r²SCAN with HSE06 band edges predicts that Pb3Nb on amorphous ZrO2 (remark: a learned potential made the glass; doubtful) has a φ_Bp of 3.739 eV.
r²SCAN with HSE06 band edges predicts that crystalline Nb3Re on amorphous ZrO2 with 4.5 O/nm² between them (remark: a learned potential made the glass; doubtful) has a φ_Bp of 3.962 eV.
r²SCAN with HSE06 band edges gives crystalline CrPd deposited on Al2O3, with 7 interfacial O atoms per nm² (remark: a learned potential made the glass; doubtful) a φ_Bp of 2.802 eV.
r²SCAN with HSE06 band edges predicts that crystalline TiZrN2 deposited on HfO2, with 7 interfacial O atoms per nm² (remark: a learned potential made the glass; doubtful) has a φ_Bp of 3.243 eV.
r²SCAN with hybrid band edges predicts that a BaxMg1−xO (x = 0.9)/GaN gate stack (remark: a learned potential made the glass) has a ΔE_v (semiconductor relative to the insulator) of -0.308 eV.
r²SCAN with HSE06 band edges predicts that Ni3Sc deposited on ZrO2 (remark: a learned potential made the glass; doubtful) has a φ_Bp of 3.955 eV.
r²SCAN with HSE06 band edges predicts that crystalline NbTi deposited on HfO2, with 2 interfacial O atoms per nm² (remark: a learned potential made the glass; doubtful) has a φ_Bp of 4.348 eV.
r²SCAN with HSE06 band edges predicts that largely disordered BeTa deposited on ZrO2 (remark: a learned potential made the glass; doubtful) has a φ_Bp of 4.085 eV.
r²SCAN with HSE06 band edges gives Ca deposited on HfO2 (remark: a learned potential made the glass; doubtful) a φ_Bp of 4.649 eV.
r²SCAN+rVV10 with HSE06 band edges gives NiAs(10-10) [P63/mmc]/Bi2Se3(0001) [R-3m] (remark: this method failed a lab check: a barrier's change between two metals on one substrate) a φ_Bp of 0.85 eV.
r²SCAN+rVV10 with HSE06 band edges gives RhTe2/single-layer BiOI (remark: this method failed a lab check: a barrier's change between two contacts, against spectra) a φ_Bp of 1.846 eV.
r²SCAN with HSE06 band edges gives largely disordered TlW on amorphous ZrO2 with 2 O/nm² between them (remark: a learned potential made the glass; doubtful) a φ_Bp of 3.638 eV.
r²SCAN with HSE06 band edges predicts that crystalline Zr3AlC4 deposited on HfO2 (remark: a learned potential made the glass; doubtful) has a φ_Bp of 4.503 eV.
r²SCAN with HSE06 band edges gives largely disordered La3W deposited on HfO2 (remark: a learned potential made the glass; doubtful) a φ_Bp of 4.581 eV.
r²SCAN with HSE06 band edges gives crystalline Ta3HfN4 on amorphous HfO2 with 4.5 O/nm² between them (remark: a learned potential made the glass; doubtful) a φ_Bp of 3.639 eV.
r²SCAN with hybrid band edges predicts that a Hf0.8Al0.2O1.9/4H-SiC gate stack (remark: a learned potential made the glass) has a ΔE_v (semiconductor relative to the insulator) of 2.17 eV.